Calculated properties

Within HSE03, GaB2N2P in I-4m2 (+2.4% (001) biaxial strain) is found to have a calculated energy gap of 1.60 eV.